{"compound": "La3Ni4Si2", "space_group": "C2/m", "system": "(010) facet, 8.0-Å-thick slab", "method": "SevenNet-0 (machine-learned potential)", "surface formation energy [J m-2]": 1.07}
{"compound": "ZrCuSn", "space_group": "P-6m2", "system": "(11-20) surface, 4.4 Å film", "method": "vdW-DF2", "remark": "doubtful: it includes the strain energy of another functional's geometry", "surface formation energy [J m-2]": 0.91}
{"compound": "CdSiN2", "space_group": "Pna21", "system": "(010) facet, 6.7-Å-thick slab", "method": "HISS", "remark": "doubtful: it includes the strain energy of another functional's geometry", "surface formation energy [J m-2]": 1.93}
{"compound": "LaTiSb2", "space_group": "P4/nmm", "system": "(100) facet, 12.7-Å-thick slab", "method": "r²SCAN", "surface formation energy [J m-2]": 1.08}
{"compound": "SrPd4In6", "space_group": "I-42m", "system": "(100) facet, 10.5-Å-thick slab", "method": "r²SCAN+D3(BJ)-ATM", "surface formation energy [J m-2]": 1.31}
{"compound": "Ca4In2O", "space_group": "I41/amd", "system": "(001) surface, 20.5 Å film", "method": "HSE", "remark": "doubtful: it includes the strain energy of another functional's geometry", "surface formation energy [J m-2]": 0.78}
{"compound": "NbMo4", "space_group": "I4/m", "system": "(100) facet, 3.5-Å-thick slab", "method": "PET-OMat-S (machine-learned potential)", "surface formation energy [J m-2]": 2.81}
{"compound": "Zr6B2CS3", "space_group": "C2/m", "system": "(100) facet, 7.5-Å-thick slab", "method": "r²SCAN", "surface formation energy [J m-2]": 1.27}
{"compound": "MgB2C2", "space_group": "Pnnm", "system": "(001) surface, 6.9 Å film", "method": "r²SCAN", "surface formation energy [J m-2]": 2.70}
{"compound": "RhAgTe4", "space_group": "P2/m", "system": "(100) facet, 5.1-Å-thick slab", "method": "HSE", "remark": "doubtful: it includes the strain energy of another functional's geometry", "surface formation energy [J m-2]": 0.39}
{"compound": "TaIrZn2", "space_group": "I-4m2", "system": "(100) facet, 8.3-Å-thick slab", "method": "vdW-DF-C09", "remark": "doubtful: it includes the strain energy of another functional's geometry", "surface formation energy [J m-2]": 2.76}
{"compound": "AgP3O8", "space_group": "C2/m", "system": "(110) surface, 4.1 Å film", "method": "LDA", "remark": "doubtful: it includes the strain energy of another functional's geometry", "surface formation energy [J m-2]": 0.39}
{"compound": "TiRh5Ga4", "space_group": "P4/mmm", "system": "(110) facet, 4.2-Å-thick slab", "method": "r²SCAN+SOC", "remark": "doubtful: it includes the strain energy of another functional's geometry", "surface formation energy [J m-2]": 1.70}
{"compound": "La4RhIn", "space_group": "C2/c", "system": "(001) facet, 5.6-Å-thick slab", "method": "r²SCAN", "surface formation energy [J m-2]": 0.79}
{"compound": "La5CoAu2", "space_group": "Pbam", "system": "(010) facet, 12.4-Å-thick slab", "method": "GGA-PBEsol", "surface formation energy [J m-2]": 0.86}
{"compound": "SrIrCoSi2", "space_group": "I-4m2", "system": "(100) surface, 8.0 Å film", "method": "SevenNet-0 (machine-learned potential)", "surface formation energy [J m-2]": 1.09}